First-principles data

1. monoclinic HfO2(010) sandwiched between TiN(001) electrodes with an excess of 3.7 O atoms/nm², O atom (bonded to 1 Ti at 1.77 Å and 1 Hf at 1.93 Å with an angle of 145°; 2.9 Å from the defect's centre; 1.8 Å into the monoclinic HfO2(010) from the electrode's outer plane) at Al on Hf's site (3.3 Å into the monoclinic HfO2(010) from the electrode's outer plane) in a stack: LAK ΔSCF on r2SCAN geometries (remark: atoms' shifts narrowly missed their lab check; one small model of the interface; the shift's zero is unsure by a few tenths of an eV) core-level O 1s binding-energy shift (relative to the mean line 3 to 5.5 Å from the metal in the monoclinic HfO2(010) without the defect) -1.19 eV
2. amorphous Ga-Zn oxide (Ga:Zn = 2:1), O atom (of a hydroxyl; neighbours Ga at 1.90 Å (which has 4 O), Zn at 1.99 Å (4 O), Zn at 2.19 Å (4 O); H at 1.005 Å; 1.01 Å from the defect) at interstitial H (charge -1; as a hydroxyl; nearest metals Ga at 2.4 Å, Zn at 2.4 Å, Ga at 2.7 Å, Ga at 2.9 Å and Ga at 2.9 Å): r2SCAN ΔSCF (remark: a learned potential made the glass; metals trap two of the electrons, and in HSE06 such forms are almost never as stable as charge +1; includes a lasting rearrangement of the glass; without the cell's charged background, about 0.2 eV higher per unit of positive charge) core-level O 1s binding-energy shift (relative to its element's mean in the defect-free film) 1.53 eV
3. amorphous oxide of In and Ga in the atomic ratio 3:1, O atom (neighbours Ga at 1.89 Å (which has 4 O), In at 2.29 Å (5 O), In at 2.34 Å (5 O), In at 2.36 Å (6 O)), melt-quench model no. 2, without defects: r2SCAN ΔSCF (remark: not checked against measurements; a learned potential made the glass) core-level O 1s binding-energy shift (relative to its element's mean in the defect-free film) 0.04 eV
4. monoclinic indium gallium zinc oxide (space group P2/m, no. 10), In vacancy next to a Hf atom occupying an In lattice site, Ga and Zn ordered in rows, charge -2, on the In site with 6 O at 2.15 to 2.21 Å and the In site with 6 O at 2.17 to 2.23 Å, atom: O with 1 Zn at 1.88 Å and 2 In at 2.06 Å, 2.4 Å from the defect: PBEsol ΔSCF on r2SCAN geometries (remark: such values missed their lab check) core-level O 1s binding-energy shift (relative to the same site in the perfect crystal) -1.49 eV, core-level O 1s binding-energy shift (relative to the mean over O's sites in the perfect crystal) -1.73 eV